* AgGaIBr3 [P1]: r2SCAN+rVV10 mean Bader basin volume (Ag) 24.7 Å³, mean Bader basin volume (Ga) 13.3 Å³, mean Bader basin volume (I) 45.8 Å³, mean Bader basin volume (Br) 37.8 Å³
* Y6Sb3As2Te [C2/m]: r2SCAN+rVV10 mean Bader basin volume (Y) 16.4 Å³, mean Bader basin volume (Sb) 40.9 Å³, mean Bader basin volume (As) 35.7 Å³, mean Bader basin volume (Te) 39.5 Å³
* K2NiRhF6 [I4/mmm]: r2SCAN+U mean Bader basin volume (K) 18.4 Å³, mean Bader basin volume (Ni) 8.4 Å³, mean Bader basin volume (Rh) 14.3 Å³, mean Bader basin volume (F) 13.4 Å³
* LaPd2B2C [I4/mmm]: r²SCAN mean Bader basin volume (La) 19.5 Å³, mean Bader basin volume (Pd) 16.8 Å³, mean Bader basin volume (B) 6.1 Å³, mean Bader basin volume (C) 15.5 Å³
* Na3In3TeS8 [R-3m]: r²SCAN mean Bader basin volume (Na) 9.5 Å³, mean Bader basin volume (In) 15.0 Å³, mean Bader basin volume (Te) 19.4 Å³, mean Bader basin volume (S) 30.5 Å³
* Cu2SeS [P-4m2]: r²SCAN mean Bader basin volume (Cu) 13.3 Å³, mean Bader basin volume (Se) 25.5 Å³, mean Bader basin volume (S) 22.4 Å³
* CuAu-ordered Ga2AsP [P-4m2]: r²SCAN mean Bader basin volume (Ga) 15.7 Å³, mean Bader basin volume (As) 28.1 Å³, mean Bader basin volume (P) 26.4 Å³
* SrMg2Pd [Cmcm]: r²SCAN mean Bader basin volume (Sr) 22.4 Å³, mean Bader basin volume (Mg) 15.6 Å³, mean Bader basin volume (Pd) 48.1 Å³
* Ca2Ag3F8 [C2/m]: r²SCAN mean Bader basin volume (Ag) 15.8 Å³, mean Bader basin volume (Ca) 11.6 Å³, mean Bader basin volume (F) 13.5 Å³
* La2Au15Sn2 [R-3m]: r²SCAN mean Bader basin volume (La) 21.9 Å³, mean Bader basin volume (Au) 20.1 Å³, mean Bader basin volume (Sn) 21.3 Å³
* V2NiAl [P4/mmm]: r²SCAN mean Bader basin volume (V) 11.8 Å³, mean Bader basin volume (Ni) 17.8 Å³, mean Bader basin volume (Al) 10.2 Å³
* Ba2MgRh2 [Immm]: r²SCAN mean Bader basin volume (Ba) 27.7 Å³, mean Bader basin volume (Mg) 9.5 Å³, mean Bader basin volume (Rh) 32.3 Å³
* α-CrO(OH) [R3m]: r2SCAN+U+rVV10 mean Bader basin volume (Cr) 7.8 Å³, mean Bader basin volume (O) 12.7 Å³, mean Bader basin volume (H) 1.2 Å³
* La6Co2Al [Immm]: r²SCAN mean Bader basin volume (La) 29.0 Å³, mean Bader basin volume (Co) 23.4 Å³, mean Bader basin volume (Al) 33.9 Å³
* YMg3Cu [Cmmm]: r²SCAN mean Bader basin volume (Y) 21.2 Å³, mean Bader basin volume (Mg) 14.7 Å³, mean Bader basin volume (Cu) 42.0 Å³
* Ag8Au2Zn3 [P-1]: r²SCAN mean Bader basin volume (Ag) 18.0 Å³, mean Bader basin volume (Au) 20.4 Å³, mean Bader basin volume (Zn) 14.0 Å³
* Ca2RuCu3Ge4 [P-4m2]: r²SCAN mean Bader basin volume (Ca) 13.4 Å³, mean Bader basin volume (Ru) 20.4 Å³, mean Bader basin volume (Cu) 15.5 Å³, mean Bader basin volume (Ge) 19.8 Å³
* ZnInSn [P-1]: r²SCAN mean Bader basin volume (Zn) 17.1 Å³, mean Bader basin volume (In) 24.8 Å³, mean Bader basin volume (Sn) 27.3 Å³
* Mg6NiCoO8 [P4/mmm]: r2SCAN+U mean Bader basin volume (Mg) 4.5 Å³, mean Bader basin volume (Ni) 8.6 Å³, mean Bader basin volume (Co) 8.7 Å³, mean Bader basin volume (O) 13.1 Å³
* Rb2PbNb2O7 [Imm2]: r²SCAN mean Bader basin volume (Rb) 24.6 Å³, mean Bader basin volume (Pb) 19.8 Å³, mean Bader basin volume (Nb) 9.3 Å³, mean Bader basin volume (O) 14.1 Å³
* Sc3RuRh2Al3 [P-62m]: r²SCAN mean Bader basin volume (Sc) 10.7 Å³, mean Bader basin volume (Ru) 30.6 Å³, mean Bader basin volume (Rh) 27.6 Å³, mean Bader basin volume (Al) 10.9 Å³
* Na2Mn2S3 [C2/c]: r²SCAN mean Bader basin volume (Na) 9.6 Å³, mean Bader basin volume (Mn) 13.9 Å³, mean Bader basin volume (S) 33.6 Å³
* Cu3O4 [Ibam]: r²SCAN mean Bader basin volume (Cu) 8.9 Å³, mean Bader basin volume (O) 12.1 Å³
* SrLaCuSi3 [Fmmm]: r²SCAN mean Bader basin volume (Sr) 18.7 Å³, mean Bader basin volume (La) 23.4 Å³, mean Bader basin volume (Cu) 18.6 Å³, mean Bader basin volume (Si) 23.8 Å³
* Sc2TiO5 [Pnma]: r²SCAN mean Bader basin volume (Sc) 8.7 Å³, mean Bader basin volume (Ti) 6.9 Å³, mean Bader basin volume (O) 13.0 Å³
* LiGdNiPb [F-43m]: r²SCAN mean Bader basin volume (Li) 3.5 Å³, mean Bader basin volume (Gd) 18.9 Å³, mean Bader basin volume (Ni) 19.2 Å³, mean Bader basin volume (Pb) 31.6 Å³
* C6H11N2O4P [C2221]: r2SCAN+rVV10 mean Bader basin volume (C) 7.3 Å³, mean Bader basin volume (H) 6.2 Å³, mean Bader basin volume (P) 3.8 Å³, mean Bader basin volume (O) 16.5 Å³, mean Bader basin volume (N) 14.7 Å³
* CsPbRuBr6 [C2]: r2SCAN+rVV10 mean Bader basin volume (Cs) 38.4 Å³, mean Bader basin volume (Pb) 25.9 Å³, mean Bader basin volume (Ru) 14.8 Å³, mean Bader basin volume (Br) 35.7 Å³
* Rb2K3AuP2 [P63/mmc]: r2SCAN+rVV10 mean Bader basin volume (Rb) 32.5 Å³, mean Bader basin volume (K) 24.0 Å³, mean Bader basin volume (Au) 36.0 Å³, mean Bader basin volume (P) 45.4 Å³
* In5Se5Br [Pmn21]: r2SCAN+rVV10 mean Bader basin volume (In) 21.3 Å³, mean Bader basin volume (Se) 31.0 Å³, mean Bader basin volume (Br) 32.7 Å³
* Ag4TeSe5 [I4/m]: r²SCAN mean Bader basin volume (Ag) 18.6 Å³, mean Bader basin volume (Te) 22.1 Å³, mean Bader basin volume (Se) 24.4 Å³
* Pt5CdGe [P4/mmm]: r²SCAN mean Bader basin volume (Pt) 18.1 Å³, mean Bader basin volume (Cd) 13.1 Å³, mean Bader basin volume (Ge) 10.9 Å³